Relaxed structures from a DFT study of interstitial Ge at the Frank partial of interstitial type in Si (Fd-3m)

They can include metastable forms and reference structures, such as a clean host or a free molecule. Learned potentials proposed many of the starting structures, and made any amorphous part.

The defect in the dipole's cell (GeSi624, charge -2), relaxed in r2SCAN:
625
Lattice="20.0514 -20.3168 -0.0005 20.2121 20.3168 -0.0013 0 0 15.3992" pbc="T T T"
Si 25.346 -12.42 0.021
Si 18.628 -9.761 0.021
Si 14.128 -9.102 0.006
Si 20.878 -9.032 0.04
Si 14.14 -6.722 0.044
Si 28.086 3.361 0.037
Si 25.584 6.796 0.031
Si 18.816 9.019 0.037
Si 25.605 9.188 -0.002
Si 21.066 9.768 0.015
Si 14.338 12.39 0.019
Si 25.36 -10.082 0.058
Si 27.65 -9.566 0.103
Si 27.644 -7.192 0.116
Si 20.902 -6.685 0.08
Si 29.918 -6.639 0.125
Si 23.179 -6.027 0.099
Si 16.375 -5.875 0.068
Si 23.218 -3.66 0.135
Si 16.393 -3.5 0.118
Si 11.809 -2.794 0.121
Si 18.67 -2.734 0.127
Si 21.064 2.744 0.122
Si 23.343 3.523 0.108
Si 16.469 3.603 0.138
Si 23.356 5.906 0.06
Si 16.513 5.977 0.098
Si 9.781 6.542 0.131
Si 18.793 6.666 0.076
Si 12.049 7.119 0.118
Si 12.048 9.494 0.099
Si 14.329 10.045 0.057
Si 29.924 -4.265 0.156
Si 25.5 -2.998 0.158
Si 18.726 -0.364 0.19
Si 21.002 0.371 0.188
Si 14.181 2.893 0.167
Si 9.758 4.15 0.177
Si 25.497 -0.594 0.293
Si 14.186 0.478 0.281
Si 11.924 -0.289 0.427
Ge 29.3 1.366 0.441
Si 27.835 -0.484 0.5
Si 8.289 -1.334 1.47
Si 6.001 -1.136 1.595
Si 33.483 1.186 1.558
Si 19.705 -19.147 1.749
Si 35.742 -1.912 1.727
Si 33.61 -1.077 1.668
Si 5.938 1.124 1.651
Si 3.825 1.947 1.737
Si 37.767 1.983 1.732
Si 22.063 18.347 1.73
Si 19.912 19.158 1.749
Si 17.537 -15.99 1.841
Si 6.397 -4.759 1.841
Si 8.516 -3.625 1.844
Si 31.22 1.631 1.848
Si 22.129 16.005 1.834
Si 24.107 -16.072 1.87
Si 19.735 -15.208 1.857
Si 26.436 -13.271 1.945
Si 13.092 -13.1 1.89
Si 19.734 -12.876 1.901
Si 15.273 -12.173 1.902
Si 21.972 -12.161 1.921
Si 15.27 -9.822 1.936
Si 10.809 -9.524 1.902
Si 10.868 -7.157 1.895
Si 33.31 -4.739 1.889
Si 35.597 -4.226 1.863
Si 6.354 4.724 1.9
Si 33.36 4.907 1.881
Si 28.847 7.277 1.902
Si 22.219 9.028 1.943
Si 28.895 9.64 1.906
Si 24.447 9.89 1.923
Si 17.712 12.153 1.917
Si 24.452 12.249 1.886
Si 19.948 12.882 1.896
Si 13.249 13.247 1.942
Si 26.635 13.233 1.868
Si 19.932 15.216 1.852
Si 28.741 -10.473 2.032
Si 21.994 -9.828 1.962
Si 24.273 -9.218 1.987
Si 17.5 -8.997 1.952
Si 31.008 -7.551 2.04
Si 24.295 -6.86 2.023
Si 17.518 -6.638 1.992
Si 26.579 -6.264 2.05
Si 12.982 -5.994 1.977
Si 19.78 -5.882 2.009
Si 12.98 -3.569 2.039
Si 19.818 -3.519 2.049
Si 24.526 2.736 2.017
Si 19.908 3.526 2.043
Si 26.778 3.657 2.009
Si 31.223 3.92 1.989
Si 19.94 5.89 2.002
Si 26.738 6.083 1.974
Si 13.12 6.192 2.046
Si 22.203 6.663 1.982
Si 15.401 6.819 2.019
Si 8.693 7.47 2.042
Si 15.422 9.182 1.983
Si 17.697 9.815 1.958
Si 10.963 10.398 2.03
Si 26.613 -3.866 2.087
Si 22.107 -2.804 2.063
Si 15.238 -2.72 2.051
Si 22.145 -0.422 2.115
Si 17.586 0.425 2.122
Si 17.618 2.799 2.064
Si 10.798 3.147 2.136
Si 13.08 3.79 2.082
Si 28.931 -3.391 2.203
Si 15.319 -0.331 2.178
Si 24.417 0.331 2.17
Si 10.879 0.715 2.429
Si 28.864 -1.052 2.57
Si 8.82 -0.066 3.333
Si 5.02 -1.926 3.542
Si 30.821 0.027 3.469
Si 34.558 1.958 3.499
Si 32.517 -1.597 3.638
Si 2.861 -1.162 3.644
Si 36.784 -1.134 3.649
Si 36.724 1.183 3.631
Si 7.141 1.592 3.57
Si 20.73 -18.348 3.676
Si 2.818 1.15 3.66
Si 18.879 18.36 3.669
Si 20.814 -16.006 3.776
Si 23.034 -15.276 3.798
Si 16.464 -15.215 3.783
Si 23.066 -12.964 3.842
Si 16.417 -12.889 3.82
Si 18.632 -12.095 3.833
Si 11.949 -10.176 3.835
Si 7.592 -7.68 3.805
Si 9.718 -6.511 3.811
Si 5.189 -4.213 3.757
Si 9.742 -4.131 3.795
Si 32.245 -3.897 3.827
Si 7.443 3.872 3.821
Si 34.51 4.251 3.783
Si 32.107 7.787 3.817
Si 27.747 10.281 3.832
Si 21.066 12.11 3.824
Si 23.281 12.919 3.808
Si 16.615 12.961 3.836
Si 23.232 15.242 3.765
Si 16.63 15.279 3.787
Si 18.847 16.014 3.769
Si 25.348 -12.417 3.871
Si 25.366 -10.078 3.91
Si 18.638 -9.753 3.873
Si 14.106 -9.121 3.864
Si 20.889 -9.018 3.891
Si 14.134 -6.734 3.901
Si 20.917 -6.668 3.93
Si 23.198 -5.993 3.949
Si 16.369 -5.879 3.921
Si 27.93 2.815 3.931
Si 23.356 3.515 3.944
Si 29.914 4.302 3.871
Si 23.356 5.902 3.908
Si 16.514 5.977 3.947
Si 18.794 6.666 3.924
Si 29.962 6.664 3.853
Si 25.577 6.803 3.895
Si 18.816 9.018 3.885
Si 25.601 9.192 3.858
Si 21.067 9.767 3.865
Si 14.331 10.044 3.906
Si 14.339 12.389 3.868
Si 27.654 -9.56 3.955
Si 27.657 -7.185 3.973
Si 29.941 -6.672 4.009
Si 23.244 -3.617 3.986
Si 16.39 -3.503 3.97
Si 25.532 -2.921 4.011
Si 11.808 -2.791 3.973
Si 18.667 -2.735 3.977
Si 18.726 -0.364 4.038
Si 21.003 0.37 4.032
Si 21.07 2.743 3.965
Si 14.181 2.891 4.016
Si 16.47 3.602 3.986
Si 9.759 4.149 4.027
Si 9.782 6.542 3.982
Si 12.05 7.118 3.969
Si 12.05 9.493 3.953
Si 29.963 -4.312 4.082
Si 25.529 -0.498 4.122
Si 14.185 0.477 4.13
Si 11.924 -0.289 4.278
Si 27.802 0.234 4.255
Si 8.286 -1.331 5.322
Si 5.997 -1.135 5.445
Si 33.641 1.164 5.443
Si 31.346 1.352 5.393
Si 33.73 -1.1 5.544
Si 5.936 1.125 5.5
Si 19.701 -19.147 5.59
Si 35.831 -1.944 5.599
Si 3.823 1.948 5.586
Si 37.762 1.984 5.567
Si 22.056 18.35 5.575
Si 19.903 19.157 5.592
Si 24.108 -16.072 5.719
Si 17.551 -15.99 5.697
Si 19.747 -15.206 5.71
Si 13.059 -13.177 5.729
Si 15.244 -12.208 5.746
Si 10.87 -7.161 5.745
Si 6.397 -4.755 5.694
Si 33.334 -4.748 5.749
Si 35.624 -4.248 5.721
Si 8.515 -3.621 5.697
Si 31.166 3.671 5.714
Si 6.355 4.724 5.749
Si 33.284 4.809 5.703
Si 24.451 12.251 5.739
Si 19.947 12.882 5.743
Si 26.632 13.238 5.724
Si 19.932 15.215 5.699
Si 22.127 16.009 5.68
Si 26.438 -13.27 5.795
Si 19.742 -12.873 5.752
Si 21.979 -12.154 5.771
Si 15.257 -9.849 5.782
Si 22.003 -9.82 5.812
Si 10.796 -9.525 5.755
Si 24.281 -9.203 5.835
Si 17.489 -9.009 5.8
Si 17.514 -6.647 5.84
Si 12.978 -5.992 5.828
Si 26.733 6.031 5.812
Si 22.202 6.658 5.831
Si 28.803 7.279 5.773
Si 22.218 9.025 5.793
Si 15.423 9.181 5.833
Si 28.888 9.637 5.764
Si 17.698 9.815 5.806
Si 24.443 9.891 5.779
Si 17.712 12.153 5.763
Si 13.259 13.24 5.799
Si 28.745 -10.472 5.882
Si 31.021 -7.565 5.912
Si 24.306 -6.841 5.869
Si 26.589 -6.233 5.894
Si 19.777 -5.885 5.857
Si 26.624 -3.825 5.928
Si 12.98 -3.568 5.889
Si 19.815 -3.522 5.897
Si 22.102 -2.802 5.912
Si 15.236 -2.719 5.901
Si 24.486 2.727 5.888
Si 17.62 2.799 5.912
Si 19.911 3.524 5.889
Si 26.738 3.584 5.855
Si 13.082 3.787 5.932
Si 19.939 5.889 5.852
Si 13.123 6.187 5.895
Si 15.402 6.818 5.869
Si 8.694 7.47 5.892
Si 10.969 10.387 5.893
Si 28.905 -3.2 5.982
Si 22.134 -0.426 5.966
Si 15.319 -0.33 6.027
Si 24.398 0.331 6.015
Si 17.583 0.425 5.969
Si 10.799 3.146 5.986
Si 28.813 -0.753 6.272
Si 10.879 0.716 6.279
Si 8.818 -0.062 7.183
Si 30.834 0.067 7.227
Si 5.012 -1.921 7.391
Si 7.136 1.592 7.421
Si 34.628 1.955 7.392
Si 20.726 -18.348 7.522
Si 32.517 -1.586 7.454
Si 2.851 -1.162 7.494
Si 36.825 -1.138 7.522
Si 2.814 1.15 7.508
Si 36.78 1.177 7.496
Si 18.91 18.354 7.535
Si 20.821 -16.006 7.627
Si 23.04 -15.274 7.648
Si 16.448 -15.216 7.621
Si 5.185 -4.207 7.606
Si 9.747 -4.13 7.644
Si 34.49 4.247 7.613
Si 23.228 15.248 7.613
Si 16.644 15.267 7.647
Si 18.858 16.01 7.624
Si 23.07 -12.961 7.691
Si 16.412 -12.892 7.663
Si 25.352 -12.411 7.719
Si 18.629 -12.096 7.678
Si 11.946 -10.2 7.672
Si 18.637 -9.755 7.719
Si 14.099 -9.133 7.707
Si 20.888 -9.018 7.739
Si 7.595 -7.68 7.656
Si 14.132 -6.743 7.745
Si 9.717 -6.509 7.657
Si 32.246 -3.881 7.666
Si 7.441 3.871 7.67
Si 29.941 4.192 7.655
Si 29.974 6.582 7.658
Si 25.576 6.77 7.735
Si 32.095 7.756 7.651
Si 18.815 9.018 7.735
Si 25.606 9.17 7.7
Si 21.064 9.766 7.713
Si 27.74 10.281 7.681
Si 21.063 12.11 7.673
Si 14.347 12.385 7.722
Si 23.274 12.927 7.654
Si 16.624 12.952 7.691
Si 25.37 -10.07 7.757
Si 27.658 -9.549 7.8
Si 27.657 -7.169 7.815
Si 20.917 -6.668 7.777
Si 29.924 -6.598 7.827
Si 23.197 -5.99 7.796
Si 16.365 -5.885 7.767
Si 23.241 -3.614 7.834
Si 16.387 -3.508 7.817
Si 11.809 -2.788 7.823
Si 18.662 -2.738 7.825
Si 21.054 2.739 7.822
Si 27.897 2.808 7.803
Si 23.33 3.514 7.809
Si 16.474 3.602 7.837
Si 23.348 5.895 7.762
Si 16.515 5.976 7.797
Si 9.782 6.538 7.831
Si 18.794 6.665 7.774
Si 12.053 7.105 7.819
Si 12.056 9.475 7.803
Si 14.334 10.04 7.758
Si 29.938 -4.198 7.87
Si 25.526 -2.912 7.859
Si 18.717 -0.368 7.886
Si 20.987 0.367 7.88
Si 14.185 2.893 7.867
Si 9.758 4.147 7.876
Si 25.513 -0.49 7.97
Si 14.189 0.48 7.982
Si 11.927 -0.287 8.128
Si 27.768 0.279 8.109
Si 8.283 -1.33 9.168
Si 31.363 1.378 9.158
Si 5.994 -1.134 9.294
Si 33.65 1.158 9.295
Si 19.721 -19.148 9.45
Si 35.814 -1.944 9.444
Si 33.705 -1.107 9.389
Si 5.931 1.125 9.351
Si 3.815 1.947 9.437
Si 37.789 1.984 9.433
Si 22.064 18.349 9.437
Si 17.547 -15.989 9.536
Si 6.394 -4.75 9.541
Si 8.514 -3.619 9.541
Si 33.287 4.81 9.543
Si 22.131 16.007 9.535
Si 19.914 19.157 9.46
Si 24.107 -16.073 9.571
Si 19.743 -15.205 9.554
Si 26.437 -13.271 9.643
Si 13.059 -13.177 9.567
Si 19.741 -12.874 9.597
Si 15.244 -12.21 9.588
Si 21.978 -12.156 9.618
Si 15.256 -9.851 9.626
Si 10.797 -9.535 9.591
Si 17.488 -9.011 9.646
Si 10.872 -7.167 9.585
Si 33.327 -4.742 9.594
Si 35.62 -4.249 9.566
Si 31.172 3.675 9.55
Si 6.354 4.723 9.598
Si 28.823 7.235 9.588
Si 22.216 9.026 9.642
Si 28.9 9.606 9.589
Si 24.438 9.897 9.61
Si 17.715 12.15 9.62
Si 24.448 12.255 9.578
Si 19.95 12.88 9.596
Si 13.255 13.244 9.643
Si 26.627 13.244 9.565
Si 19.937 15.213 9.554
Si 28.742 -10.473 9.726
Si 22.001 -9.821 9.659
Si 24.279 -9.205 9.683
Si 31.013 -7.559 9.717
Si 24.301 -6.844 9.716
Si 17.511 -6.65 9.687
Si 26.584 -6.237 9.74
Si 12.979 -5.995 9.671
Si 19.773 -5.889 9.704
Si 12.982 -3.569 9.735
Si 19.809 -3.526 9.745
Si 15.237 -2.72 9.75
Si 24.48 2.723 9.744
Si 19.911 3.524 9.748
Si 26.73 3.588 9.722
Si 19.938 5.889 9.704
Si 26.73 6.029 9.664
Si 13.123 6.186 9.749
Si 22.2 6.66 9.683
Si 15.403 6.817 9.72
Si 8.693 7.469 9.739
Si 15.425 9.18 9.685
Si 17.699 9.813 9.66
Si 10.965 10.391 9.719
Si 26.618 -3.83 9.77
Si 28.898 -3.191 9.82
Si 22.093 -2.807 9.76
Si 22.113 -0.43 9.812
Si 17.588 0.425 9.824
Si 17.62 2.799 9.767
Si 10.798 3.146 9.836
Si 13.082 3.787 9.783
Si 15.322 -0.331 9.879
Si 24.367 0.325 9.859
Si 28.793 -0.738 10.11
Si 10.879 0.715 10.128
Si 8.818 -0.064 11.031
Si 30.83 0.108 10.993
Si 5.019 -1.922 11.245
Si 34.628 1.958 11.241
Si 32.48 -1.577 11.298
Si 36.777 1.177 11.346
Si 7.138 1.593 11.269
Si 20.725 -18.348 11.387
Si 2.861 -1.161 11.351
Si 36.797 -1.14 11.377
Si 2.815 1.151 11.367
Si 18.889 18.355 11.39
Si 20.811 -16.007 11.477
Si 23.032 -15.278 11.497
Si 16.457 -15.214 11.465
Si 23.063 -12.967 11.541
Si 16.416 -12.891 11.505
Si 18.63 -12.098 11.524
Si 11.95 -10.191 11.512
Si 7.593 -7.68 11.489
Si 9.717 -6.509 11.495
Si 5.188 -4.209 11.458
Si 9.743 -4.13 11.488
Si 32.235 -3.883 11.51
Si 7.442 3.873 11.52
Si 29.957 4.201 11.5
Si 34.502 4.253 11.451
Si 29.987 6.591 11.496
Si 32.106 7.766 11.491
Si 25.597 9.201 11.534
Si 27.747 10.28 11.504
Si 21.066 12.11 11.525
Si 23.28 12.92 11.505
Si 16.618 12.955 11.541
Si 23.232 15.243 11.466
Si 16.638 15.271 11.497
Si 18.854 16.01 11.474
Si 25.346 -12.42 11.568
Si 25.361 -10.082 11.604
Si 18.634 -9.757 11.566
Si 27.649 -9.566 11.646
Si 14.104 -9.128 11.552
Si 20.884 -9.024 11.587
Si 14.134 -6.74 11.591
Si 20.909 -6.675 11.625
Si 29.924 -6.66 11.643
Si 23.187 -6.004 11.644
Si 16.368 -5.882 11.616
Si 23.354 5.904 11.613
Si 16.514 5.976 11.649
Si 18.793 6.666 11.626
Si 25.568 6.818 11.562
Si 18.816 9.018 11.588
Si 12.049 9.494 11.648
Si 21.066 9.767 11.565
Si 14.33 10.043 11.607
Si 14.34 12.388 11.57
Si 27.644 -7.193 11.657
Si 29.94 -4.296 11.654
Si 23.227 -3.63 11.68
Si 16.39 -3.505 11.667
Si 25.51 -2.946 11.706
Si 11.809 -2.79 11.668
Si 18.666 -2.736 11.676
Si 18.727 -0.366 11.743
Si 21.004 0.369 11.744
Si 21.069 2.742 11.68
Si 27.914 2.802 11.652
Si 14.182 2.891 11.718
Si 23.353 3.517 11.673
Si 16.47 3.602 11.688
Si 9.759 4.149 11.726
Si 9.781 6.542 11.68
Si 12.049 7.118 11.667
Si 25.467 -0.523 11.801
Si 14.187 0.478 11.831
Si 27.697 0.222 11.945
Si 11.925 -0.288 11.976
Si 31.361 1.411 12.937
Si 8.289 -1.333 13.019
Si 6.001 -1.135 13.146
Si 33.637 1.162 13.134
Si 33.651 -1.101 13.249
Si 5.938 1.125 13.202
Si 19.7 -19.147 13.308
Si 35.773 -1.935 13.301
Si 3.824 1.948 13.289
Si 37.76 1.983 13.296
Si 22.06 18.348 13.284
Si 19.908 19.157 13.307
Si 24.106 -16.071 13.42
Si 17.533 -15.99 13.391
Si 19.732 -15.211 13.407
Si 13.075 -13.156 13.407
Si 19.73 -12.882 13.449
Si 15.258 -12.2 13.433
Si 10.806 -9.522 13.433
Si 10.868 -7.156 13.43
Si 6.398 -4.759 13.39
Si 33.319 -4.741 13.439
Si 35.611 -4.244 13.415
Si 8.516 -3.624 13.392
Si 31.202 3.713 13.403
Si 6.354 4.725 13.448
Si 33.312 4.831 13.38
Si 28.848 7.274 13.425
Si 28.896 9.638 13.427
Si 24.452 12.25 13.434
Si 19.948 12.882 13.446
Si 26.635 13.233 13.414
Si 19.933 15.215 13.405
Si 22.128 16.006 13.385
Si 26.436 -13.27 13.494
Si 21.966 -12.17 13.469
Si 15.262 -9.841 13.472
Si 21.984 -9.84 13.51
Si 24.259 -9.236 13.532
Si 17.493 -9.007 13.495
Si 17.515 -6.645 13.537
Si 12.981 -5.993 13.518
Si 26.762 3.696 13.513
Si 26.73 6.107 13.481
Si 22.202 6.664 13.533
Si 22.219 9.029 13.493
Si 15.422 9.182 13.534
Si 17.697 9.816 13.51
Si 24.446 9.892 13.468
Si 17.712 12.154 13.47
Si 13.249 13.246 13.492
Si 28.74 -10.471 13.578
Si 31.005 -7.545 13.578
Si 24.27 -6.885 13.565
Si 26.545 -6.302 13.588
Si 19.778 -5.886 13.555
Si 26.567 -3.924 13.611
Si 12.98 -3.568 13.583
Si 19.816 -3.521 13.596
Si 28.861 -3.427 13.587
Si 22.105 -2.806 13.614
Si 15.238 -2.72 13.599
Si 24.527 2.737 13.61
Si 17.617 2.799 13.615
Si 19.907 3.526 13.595
Si 13.08 3.79 13.632
Si 19.939 5.89 13.554
Si 13.12 6.192 13.596
Si 15.401 6.819 13.569
Si 8.692 7.471 13.59
Si 10.961 10.402 13.576
Si 22.151 -0.423 13.678
Si 15.319 -0.331 13.728
Si 24.428 0.325 13.732
Si 17.585 0.425 13.673
Si 10.798 3.147 13.686
Si 28.691 -1.092 13.766
Si 10.88 0.715 13.978
Si 30.631 -0.107 14.479
Si 8.821 -0.066 14.882
Si 5.021 -1.926 15.092
Si 7.142 1.592 15.12
Si 34.564 1.967 15.099
Si 20.73 -18.348 15.231
Si 32.393 -1.568 15.151
Si 2.862 -1.163 15.196
Si 36.79 -1.133 15.217
Si 2.818 1.15 15.213
Si 36.727 1.183 15.208
Si 18.883 18.359 15.234
Si 20.812 -16.007 15.327
Si 23.032 -15.277 15.348
Si 16.441 -15.215 15.323
Si 7.595 -7.686 15.346
Si 5.189 -4.213 15.306
Si 9.743 -4.133 15.341
Si 34.476 4.264 15.317
Si 32.184 7.856 15.346
Si 23.232 15.243 15.314
Si 16.629 15.279 15.348
Si 18.847 16.013 15.323
Si 23.062 -12.966 15.392
Si 16.406 -12.889 15.363
Si 18.623 -12.101 15.378
Si 11.973 -10.128 15.367
Si 9.721 -6.516 15.352
Si 32.22 -3.884 15.353
Si 7.442 3.873 15.37
Si 30.141 4.482 15.379
Si 30.069 6.789 15.354
Si 27.756 10.271 15.366
Si 21.065 12.111 15.374
Si 23.28 12.92 15.356
Si 16.615 12.961 15.391
